Task: estimate the r²SCAN+rVV10 result for tolbachite (CuCl2) (C2/m, no. 12).
Answer: stabilisation energy of spiral magnetic order with respect to the lowest-energy collinear order 1.4 meV per magnetic atom, spin-spiral period 16 Å, angular deviation δθ from collinearity for the nearest twisted spin pair in the magnetic spiral 73 deg and spin rotation per unit length along the spiral propagation direction 223 ° per nm